Computed values

MgBrI [P3m1], sheet, 2 layers
functional: HSE06@PBE
remark: doubtful
ionization energy: 6.78 eV